Calculated properties

According to PET-MAD-S 1.6 (machine-learned potential), Sc₃Ga₂Al₃N₈ (P3m1, #156) has a shear modulus (Hill average) of 72.64 GPa, a Young's modulus (Hill average) of 191.1 GPa, an elastic constant C11 of 290.2 GPa, an elastic constant C12 of 112.4 GPa, an elastic constant C13 of 118.0 GPa and an elastic constant C33 of 277.6 GPa.
As measured, unstrained GaP (zincblende, F-43m) has a shear modulus of 58 GPa (isotropic polycrystal average), a Young's modulus of 142.9 GPa (isotropic polycrystal average) and a Poisson's ratio of 0.307. At the DFT-LDA level, gallium phosphide (F-43m, #216) (keeping the InP lattice) shows a shear modulus (Hill average) of 37.87 GPa, a Young's modulus (Hill average) of 73.20 GPa, an elastic constant C11 of 67.58 GPa, an elastic constant C12 of 0.52 GPa, an elastic constant C44 of 41.07 GPa and a Poisson's ratio (Hill average) of -0.033.
At the MACE-MPA-0 (machine-learned potential) level, Fe₃RhCo₂ (Pmma, #51) shows a shear modulus (Hill average) of 92.18 GPa and a Young's modulus (Hill average) of 240.8 GPa.
According to PET-OMAD-S+D3(BJ) (machine-learned potential), KAgZrS3 (Cmcm) has a shear modulus (Hill average) of 29.16 GPa, a Young's modulus (Hill average) of 72.37 GPa, a Poisson's ratio (Hill average) of 0.241, a longitudinal speed of sound in a polycrystal of 4.370 km/s, a transverse speed of sound in a polycrystal of 2.553 km/s and an elastic Debye temperature of 307.1 K.
At the MACE-MPA-0 (machine-learned potential) level, YGaAl₂O₆ (R32, #155) (R3 configuration, 75% heteroatomic pairs) shows a shear modulus (Hill average) of 80.26 GPa, a Young's modulus (Hill average) of 210.7 GPa, a highest zone-centre vibration of the computed cell of 703.5 cm⁻¹, an energy relative to the R3 order with 100% unlike pairs of 3.870 meV/atom, a Poisson's ratio (Hill average) of 0.313 and a longitudinal speed of sound in a polycrystal of 7.750 km/s.
According to PET-OMAD-S (machine-learned potential), Sr₂BN₂Cl (R-3m, #166) has a shear modulus (Hill average) of 15.15 GPa, a Young's modulus (Hill average) of 41.22 GPa, an elastic constant C11 of 85.21 GPa, an elastic constant C12 of 38.61 GPa, an elastic constant C13 of 30.94 GPa and an elastic constant C33 of 74.01 GPa.
At the GGA-PBE level, GeHf₅N₈ (Pm, #6) shows a shear modulus (Hill average) of 45.08 GPa, a Young's modulus (Hill average) of 120.3 GPa, a Poisson's ratio (Hill average) of 0.334, a longitudinal speed of sound in a polycrystal of 4.698 km/s and a transverse speed of sound in a polycrystal of 2.346 km/s.
At the MACE-MPA-0 (machine-learned potential) level, cubic CsGeBr3 (Pm-3m) shows a shear modulus (Hill average) of 13.56 GPa, a Young's modulus (Hill average) of 33.95 GPa, an elastic constant C11 of 49.74 GPa, an elastic constant C12 of 9.33 GPa, an elastic constant C44 of 10.33 GPa and a Poisson's ratio (Hill average) of 0.252.
According to PET-OMat-S (machine-learned potential), MnZn₂Te₃ (Cm, #8) has a shear modulus (Hill average) of 16.01 GPa, a Young's modulus (Hill average) of 42.52 GPa, a Poisson's ratio (Hill average) of 0.328, a longitudinal speed of sound in a polycrystal of 3.467 km/s, a transverse speed of sound in a polycrystal of 1.754 km/s and an elastic Debye temperature of 187.9 K.
At the r²SCAN level, Ga₂PAs (P3m1, #156) shows a shear modulus (Hill average) of 52.47 GPa, a Young's modulus (Hill average) of 129.1 GPa, an elastic constant C11 of 158.2 GPa, an elastic constant C12 of 45.06 GPa and an elastic constant C13 of 35.40 GPa.
At the GGA-PBE level, zinc-blende SiGe (F-43m) shows a shear modulus (Hill average) of 56.22 GPa, a Young's modulus (Hill average) of 134.6 GPa, an energy relative to the P-6m2 structure of -11.24 meV/atom, a Poisson's ratio (Hill average) of 0.197 and a Vickers hardness (empirical estimate) of 8.490 GPa.
In experiments on AlAs (F-43m), the shear modulus is 42.4 GPa and the Young's modulus is 116 GPa. At the GFN1-xTB (tight binding) level, wurtzite aluminum arsenide shows a shear modulus (Hill average) of 27.42 GPa, a Young's modulus (Hill average) of 72.38 GPa, an elastic constant C11 of 106.0 GPa, an elastic constant C12 of 54.07 GPa, an elastic constant C13 of 37.44 GPa and an elastic constant C33 of 134.2 GPa.
According to PET-OMat-S (machine-learned potential), Sc₂NiFeO₆ (R3, #146) has a shear modulus (Hill average) of 54.35 GPa, a Young's modulus (Hill average) of 145.7 GPa, an elastic constant C11 of 247.0 GPa, an elastic constant C12 of 148.2 GPa, an elastic constant C13 of 95.86 GPa and an elastic constant C33 of 210.1 GPa.
According to rigid-ion Morse (force field), BaGeSi₃O₉ (P-6c2, #188) has a shear modulus (Hill average) of 58.40 GPa, a Young's modulus (Hill average) of 150.5 GPa, an elastic constant C11 of 194.9 GPa, an elastic constant C12 of 57.56 GPa, an elastic constant C13 of 79.99 GPa and an elastic constant C33 of 259.9 GPa.
At the PET-OMAD-S+D3(BJ) (machine-learned potential) level, Cd₂ZnS₃ (Imm2, #44) shows a shear modulus (Hill average) of 20.70 GPa, a Young's modulus (Hill average) of 56.49 GPa, a Poisson's ratio (Hill average) of 0.365, a longitudinal speed of sound in a polycrystal of 4.481 km/s, a transverse speed of sound in a polycrystal of 2.068 km/s and an elastic Debye temperature of 247.2 K.
According to PET-MAD-S 1.6+D3(BJ) (machine-learned potential), Al₄PAs₂Sb (Amm2, #38) has a shear modulus (Hill average) of 37.27 GPa, a Young's modulus (Hill average) of 94.22 GPa, a highest zone-centre vibration of the computed cell of 406.5 cm⁻¹ and an energy relative to the Pmm2 order of 15.49 meV/atom.
In the lab, BN (cubic, F-43m) shows a shear modulus of 409 GPa (isotropic average). In the lab, BN (hexagonal, P63/mmc) shows a Young's modulus of 84 GPa (ceramic, hot-pressed, parallel direction). At the rev-vdW-DF2 level, boron nitride (P-6m2, #187) shows a shear modulus (Hill average) of 96.29 GPa, a Young's modulus (Hill average) of 235.0 GPa and an energy relative to the R3m structure of 0.07 meV/atom.
At the MACE-MPA-0 (machine-learned potential) level, Ir₃Ga (Pm-3m, #221) shows a shear modulus (Hill average) of 108.1 GPa, a Young's modulus (Hill average) of 288.9 GPa, an elastic constant C11 of 390.9 GPa, an elastic constant C12 of 246.7 GPa, an elastic constant C44 of 141.8 GPa and a Poisson's ratio (Hill average) of 0.337.
At the PET-MAD-S 1.6 (machine-learned potential) level, W₂Nb₃ (Fmmm, #69) shows a shear modulus (Hill average) of 57.41 GPa, a Young's modulus (Hill average) of 152.7 GPa, a Poisson's ratio (Hill average) of 0.330, a longitudinal speed of sound in a polycrystal of 4.265 km/s, a transverse speed of sound in a polycrystal of 2.149 km/s and an elastic Debye temperature of 277.5 K.
According to MACE-MPA-0 (machine-learned potential), TiWAl₁₀ (P312, #149) has a shear modulus (Hill average) of 67.39 GPa, a Young's modulus (Hill average) of 172.2 GPa, an elastic constant C11 of 208.1 GPa, an elastic constant C12 of 88.64 GPa, an elastic constant C13 of 79.13 GPa and an elastic constant C33 of 253.3 GPa.
In the lab, PbTiO3 (P4mm) shows a Young's modulus of 81 GPa (298 K). In the lab, PbTiO3 (phase not stated) shows a Poisson's ratio of 0.2 (approximate, ceramic with PbTiO3 main phase). At the GGA-PBE level, cubic lead titanate (Pm-3m, #221) (Pmmm initial structure) shows a shear modulus (Hill average) of 91.02 GPa, a Young's modulus (Hill average) of 232.2 GPa, an energy relative to the P4mm structure of 41.08 meV/atom, a Poisson's ratio (Hill average) of 0.276 and a longitudinal speed of sound in a polycrystal of 6.042 km/s.
As measured, ScN (Fm-3m) has a Debye temperature of 721 K. According to MACE-MPA-0 (machine-learned potential), h-scandium nitride (P6₃/mmc, #194) has a shear modulus (Hill average) of 77.98 GPa, a Young's modulus (Hill average) of 202.5 GPa, a Poisson's ratio (Hill average) of 0.299, a longitudinal speed of sound in a polycrystal of 8.616 km/s, a transverse speed of sound in a polycrystal of 4.617 km/s and an elastic Debye temperature of 646.6 K.
Experiment gives NiTi (Pm-3m) a Young's modulus of 83 GPa (austenite), a C11 of 180 GPa (B2), a C12 of 150 GPa (B2), a C44 of 40 GPa (B2) and a Poisson's ratio of 0.33 (austenite). Experiment gives NiTi (phase not stated) a shear modulus of 27 GPa (parent (austenite) phase). According to EAM (force field), B2 NiTi (Pm-3m) has a shear modulus (Hill average) of 42.92 GPa, a Young's modulus (Hill average) of 116.0 GPa, an elastic constant C11 of 145.8 GPa, an elastic constant C12 of 121.5 GPa, an elastic constant C44 of 92.59 GPa and a Poisson's ratio (Hill average) of 0.351.
At the PET-MAD-S 1.6 (machine-learned potential) level, CdZnS₂ (Pmc2₁, #26) shows a shear modulus (Hill average) of 22.30 GPa, a Young's modulus (Hill average) of 60.23 GPa, a Poisson's ratio (Hill average) of 0.351, a longitudinal speed of sound in a polycrystal of 4.639 km/s, a transverse speed of sound in a polycrystal of 2.225 km/s and an elastic Debye temperature of 264.6 K.
At the PET-OMat-S (machine-learned potential) level, CuCrHfSe₄ (P2/m, #10) shows a shear modulus (Hill average) of 21.17 GPa, a Young's modulus (Hill average) of 56.13 GPa, a Poisson's ratio (Hill average) of 0.326, a longitudinal speed of sound in a polycrystal of 3.436 km/s, a transverse speed of sound in a polycrystal of 1.746 km/s and an elastic Debye temperature of 211.7 K.
According to MACE-MPA-0 (machine-learned potential), Cd₂PI (R-3m, #166) has a shear modulus (Hill average) of 13.12 GPa, a Young's modulus (Hill average) of 35.94 GPa, an elastic constant C11 of 74.13 GPa, an elastic constant C12 of 35.89 GPa, an elastic constant C13 of 30.36 GPa and an elastic constant C33 of 74.44 GPa.
According to SevenNet-0 (machine-learned potential), ZrVN₂ (P4/mmm, #123) has a shear modulus (Hill average) of 71.44 GPa, a Young's modulus (Hill average) of 198.9 GPa, an elastic constant C11 of 398.7 GPa, an elastic constant C12 of 311.4 GPa, an elastic constant C13 of 177.2 GPa and an elastic constant C33 of 647.8 GPa.
According to SevenNet-l3i5 (machine-learned potential), Co₂Ni₂SiGe₃ (Pm, #6) has a shear modulus (Hill average) of 40.63 GPa, a Young's modulus (Hill average) of 112.4 GPa, a Poisson's ratio (Hill average) of 0.383, a longitudinal speed of sound in a polycrystal of 5.296 km/s, a transverse speed of sound in a polycrystal of 2.303 km/s and an elastic Debye temperature of 329.0 K.
At the DFT-LDA level, indium monotelluride (R3m, #160) shows a shear modulus (Hill average) of 14.74 GPa, a Young's modulus (Hill average) of 37.52 GPa, an elastic constant C11 of 58.62 GPa, an elastic constant C12 of 19.78 GPa and an elastic constant C13 of 15.72 GPa.
At the GGA-PBEsol level, MgCdZnO₃ (Cm, #8) shows a shear modulus (Hill average) of 32.26 GPa and a Young's modulus (Hill average) of 88.89 GPa.
According to SevenNet-0 (machine-learned potential), Zn2SnSiO6 (P21/c) has a shear modulus (Hill average) of 93.86 GPa, a Young's modulus (Hill average) of 243.1 GPa, a Poisson's ratio (Hill average) of 0.295, a longitudinal speed of sound in a polycrystal of 7.197 km/s, a transverse speed of sound in a polycrystal of 3.880 km/s and an elastic Debye temperature of 599.5 K.
According to PET-OMat-S (machine-learned potential), Ta₂MnFe (P4/mmm, #123) has a shear modulus (Hill average) of 85.61 GPa, a Young's modulus (Hill average) of 226.7 GPa, an elastic constant C11 of 352.7 GPa, an elastic constant C12 of 146.1 GPa, an elastic constant C13 of 148.7 GPa and an elastic constant C33 of 341.1 GPa.